Calculated properties

HSEsol run on PbZnS2 [Pmn21], P = 2 GPa finished: calculated direct gap Eg,dir = 1.487 eV
r2SCAN run on GdLiO2 [R-3m] finished: conduction-band effective mass = 0.47 m_0